DFT results

r2SCAN+rVV10 predicts that a Si atom (in a molecule with no bond to the surface; bonded to H and 3 N) of intact adsorbed SiH(NMe2)3 on hydroxylated α-Al2O3(0001), with 15.3 bridging OH per nm² (coverage 0.73 per nm²) has a silicon–hydrogen bond length of 1.50 Å, a length of the shortest silicon–nitrogen bond of 1.70 Å, a longest Si-N bond distance of 1.75 Å and a Δz above the uppermost heavy atom of the adsorbate-free surface of 3.8 Å.